Computed values

Zr3Zn2 in P4/mmm was studied in DFT (r2SCAN), where its mean Bader charge (Zr) equals 0.75 e and its mean Bader charge (Zn) equals -1.12 e.
Within r2SCAN+rVV10, RuI2Br in Ama2 is found to have a mean Bader charge (Ru) of 0.60 e, a mean Bader charge (I) of -0.11 e and a mean Bader charge (Br) of -0.37 e.